First-principles data

PBEsol gives Au-site Bi impurity at the 60° dislocation (b = 1/2⟨110⟩) in Au (gold) (#225) (Burgers vector b = 1/2⟨110⟩, ξ = ⟨110⟩, glide on (111), linear defect density of 1 per 8.7 Å) a distance between Bi and its closest neighboring atom at the core of 2.90 Å, a Löwdin Q(Bi), core site of -0.34 e, a separation between the most favourable binding site and the centre of the dislocation core of 5.2 Å and a percentage excess in Voronoi volume at its preferred site in the pristine core of 4.1 %.